Computed values

With DFT (r2SCAN), we obtain for YAlCO [R-3m] a bulk modulus of 164 GPa.
With SevenNet-l3i5 (machine-learned potential), we obtain for Ni2CoAl5 [Imm2] a bulk modulus of 150 GPa.
With MACE-MPA-0 (machine-learned potential), we obtain for Ir7Ni2 [P-31m] (at the lattice parameters of Co7Ni2) a bulk modulus of 1073 GPa.
With GAM, we obtain for KIrSe2 [P-3m1] a bulk modulus of 52 GPa.
With DFT (PBEsol), we obtain for Nb3Ir [Pm-3n] a bulk modulus of 241 GPa.
Calculations on Hf2RhCu3 [P4mm] with PET-MAD-S 1.6 (machine-learned potential) yield a bulk modulus of 139 GPa.
With rVV10, we obtain for Al2TeSe4 [C2/m] a bulk modulus of 22 GPa.
Calculations on FeSnPb [Ima2] with PET-OMat-S (machine-learned potential) yield a bulk modulus of 57 GPa.
Calculations on ScPt2Cu [P4/mmm] with PET-OMAD-S (machine-learned potential) yield a bulk modulus of 177 GPa.
With EAM (force field), we obtain for Ta5Pd [P4/mmm] a bulk modulus of 189 GPa.
Calculations on CoSc2O [R-3m] with DFT (r2SCAN) yield a bulk modulus of 138 GPa.
Calculations on Co5Ni2 [C2/m] with SevenNet-0 (machine-learned potential) yield a bulk modulus of 160 GPa.